First-principles data

carbon (C) (No. 227), Be<sub>C</sub>-V<sub>C</sub> pair, charge -1, spin 1/2, about Cs symmetry, nucleus: C with 3 C at 1.51 to 1.53 Å and 1 Be at 1.74 Å, 4.02 Å from the atom with the most spin | HSE06 | ¹³C hyperfine A-tensor eigenvalue closest to zero 31.3 MHz | principal ¹³C hyperfine coupling constant of intermediate magnitude 32.5 MHz | A(¹³C) principal value (largest in magnitude) 54.6 MHz | core-polarization contribution to the ¹³C isotropic hyperfine coupling constant -8.08 MHz
4H-carborundum, As<sub>Si</sub>-Sc<sub>Si</sub> pair, 4H polytype, charge +1, spin 1/2, on the hexagonal site of Si and the quasi-cubic site of Si, about Cs symmetry, nucleus: C with 4 Si at 1.87 to 1.90 Å, 2.79 Å from the atom with the most spin, mean of 2 alike | HSE06 | ¹³C hyperfine A-tensor eigenvalue closest to zero 9.32 MHz | principal ¹³C hyperfine coupling constant of intermediate magnitude 9.48 MHz | A(¹³C) principal value (largest in magnitude) 32.0 MHz | core-polarization contribution to the ¹³C isotropic hyperfine coupling constant -8.03 MHz